DFT results

## HfNF [R-3m]
SevenNet-0 (machine-learned potential) results
modulus of rigidity (Hill average): 61.13 GPa
VRH Young's modulus: 165.4 GPa
c$_{11}$: 284.3 GPa
c$_{12}$: 151.6 GPa
c$_{13}$: 145.2 GPa
c$_{33}$: 238.8 GPa

## MnAg$_2$TeO$_6$ [R3, #146]
SevenNet-0+D3(BJ) (machine-learned potential) results
modulus of rigidity (Hill average): 14.27 GPa
VRH Young's modulus: 40.67 GPa
c$_{11}$: 154.5 GPa
c$_{12}$: 84.42 GPa
c$_{13}$: 62.27 GPa
c$_{33}$: 107.3 GPa

## BeCdO2 [I-42d]
GGA-PBEsol results
modulus of rigidity (Hill average): 58.43 GPa
VRH Young's modulus: 155.1 GPa
c$_{11}$: 248.2 GPa
c$_{12}$: 124.5 GPa
c$_{13}$: 129.8 GPa

## Zn$_2$AgHf [Fm$\bar{3}$m, #225], in the LaAgZn$_2$ lattice
MACE-MPA-0 (machine-learned potential) results
modulus of rigidity (Hill average): 4.61 GPa
VRH Young's modulus: 12.66 GPa
c$_{11}$: 20.38 GPa
c$_{12}$: 14.53 GPa
c$_{44}$: 6.27 GPa
Poisson's ratio (Voigt–Reuss–Hill average): 0.372

## Lu2S2Te [Immm]
PET-OMat-S (machine-learned potential) results
modulus of rigidity (Hill average): 26.26 GPa
VRH Young's modulus: 66.95 GPa
Poisson's ratio (Voigt–Reuss–Hill average): 0.275
isotropic aggregate V$_P$: 3.656 km/s
shear sound speed (polycrystalline): 2.038 km/s
elastic Debye temperature θ$_D$: 221.3 K

## CoPtAs [F-43m]
PET-OMat-S (machine-learned potential) results
modulus of rigidity (Hill average): 26.48 GPa
VRH Young's modulus: 75.45 GPa
c$_{11}$: 190.7 GPa
c$_{12}$: 155.0 GPa
c$_{44}$: 34.52 GPa
Poisson's ratio (Voigt–Reuss–Hill average): 0.425

## CuPN2 [I-42d]
vdW-DF2 results
modulus of rigidity (Hill average): 92.95 GPa
VRH Young's modulus: 236.6 GPa
c$_{11}$: 259.0 GPa
c$_{12}$: 106.9 GPa
c$_{13}$: 137.7 GPa

## NiPt$_2$Rh$_3$ [P3m1, #156]
SevenNet-l3i5 (machine-learned potential) results
remark: not the ground state
modulus of rigidity (Hill average): 64.76 GPa
VRH Young's modulus: 178.4 GPa
c$_{11}$: 340.4 GPa
c$_{12}$: 208.5 GPa
c$_{13}$: 182.7 GPa
c$_{33}$: 348.4 GPa

## NiHf$_3$C [Cmcm, #63]
PET-OMAD-S (machine-learned potential) results
modulus of rigidity (Hill average): 77.20 GPa
VRH Young's modulus: 198.3 GPa
Poisson's ratio (Voigt–Reuss–Hill average): 0.285
isotropic aggregate V$_P$: 4.478 km/s
shear sound speed (polycrystalline): 2.456 km/s
elastic Debye temperature θ$_D$: 325.4 K

## molybdenum diphosphide [Pa$\bar{3}$, #205]
MACE-MPA-0 (machine-learned potential) results
modulus of rigidity (Hill average): 12.36 GPa
VRH Young's modulus: 35.85 GPa
ΔE relative to Cmc21: 609.5 meV per atom
Poisson's ratio (Voigt–Reuss–Hill average): 0.451
isotropic aggregate V$_P$: 5.335 km/s
shear sound speed (polycrystalline): 1.601 km/s

## Pb$_2$MgSbBi [Cmc2$_1$, #36]
r2SCAN meta-GGA results
modulus of rigidity (Hill average): 15.11 GPa
VRH Young's modulus: 39.20 GPa
Poisson's ratio (Voigt–Reuss–Hill average): 0.297
isotropic aggregate V$_P$: 2.576 km/s
shear sound speed (polycrystalline): 1.383 km/s

## Ga$_2$Al$_2$PAs$_3$ [F$\bar{4}$3m, #216]
GGA-PBEsol results
modulus of rigidity (Hill average): 42.89 GPa
VRH Young's modulus: 107.9 GPa
c$_{11}$: 113.7 GPa
c$_{12}$: 54.75 GPa
c$_{44}$: 55.15 GPa